| compound | case | theory | remark | C_Q(¹¹⁵In) [MHz] |
|---|---|---|---|---|
| InGaZnO₄ in the amorphous state | In atom (bonded to 5 O; 3.88 Å from the defect) at an O vacancy holding one H (charge +1; as H on metal; the missing O was bonded to 2 In and 1 Zn; nearest metals In at 2.0 Å, In at 2.2 Å, Zn at 2.6 Å, Ga at 3.4 Å and Ga at 3.6 Å) | HSE06 on r2SCAN geometries | such values missed their lab check, which had only other elements; a learned potential made the glass; includes a lasting rearrangement of the glass | 205 |